r2SCAN predicts that PdCoPAs (Pmm2) has an average DOS within approximately ±0.2 eV of the Fermi level of 0.461 states/eV per atom. HSE06@PBE predicts that K₂As₄S₇ (C2/c) (in the unit cell of K₂Sb₄S₇) has a computed VBM–CBM gap of 2.41 eV. PET-MAD-S 1.6 (machine-learned potential) predicts that Co₂PtPdO₄ (P2/m) ((010) biaxial strain, ε = +2.25%) has an average volume per atom of 10.5 Å3/atom. PBEsol gives ordered AlP₀.₂₅As₀.₇₅ (Pmm2) ((001) biaxial strain, ε = +2%) (remark: doubtful) an ε_∞ (isotropic average) of 9.361 and a directionally averaged long-wavelength refractive index of 3.060. PBE gives VGeO₄ (Cmmm) (in the unit cell of MnGeO₄) a computed VBM–CBM gap of 0.00 eV. EAM (force field) predicts that Cu₂AgCo (C2/m) has a K_0 of 125 GPa. HSE06@PBE gives Zn₆Cd₂SeS₅Te₂ (Cmm2) ((001) biaxial strain, ε = +2%) a computed minimum vertical band gap of 1.741 eV. PBEsol predicts that Ga₂La (P6/mmm) ((0001) biaxial strain, ε = -1.5%) (remark: without LO-TO splitting) has a top zone-centre optical mode of 264 cm^-1. PET-OMat-S (machine-learned potential) predicts that MnCoNi6 (P4/mmm) (-1.5% uniaxial strain along [001]) has an energy relative to the unstrained structure of 1.101 meV per atom and a stress along the uniaxial loading direction (positive for tension) of -2.064 GPa. PBE+D3(BJ) gives SnZrHf₂S₈ (P2/m) an average volume per atom of 22.0 Å3/atom. GFN1-xTB (tight binding) gives SiGe (P21) an average volume per atom of 23.1 Å3/atom. r2SCAN+rVV10 predicts that ordered NiGe₀.₂₅Si₀.₇₅ (Pm) ((001) biaxial strain, ε = +2.4%) has an average DOS within approximately ±0.2 eV of the Fermi level of 0.234 states/eV per atom. PET-OMat-S (machine-learned potential) gives Ni₂PtCo₂ (R-3m) ((0001) biaxial strain, ε = +1.6%) an average volume per atom of 12.4 Å3/atom. PBE+D3(BJ) predicts that AgAlOSe (Pmm2) has an average DOS within approximately ±0.2 eV of the Fermi level of 0.128 states/eV per atom. rev-vdW-DF2 predicts that FePd (Pm-3m) (remark: not the ground state; without LO-TO splitting) has a top zone-centre optical mode of 173 cm^-1. PBE predicts that NiMnO₂ (Fd-3m) (remark: not the ground state; doubtful) has a net magnetization of 1.18 μB/atom.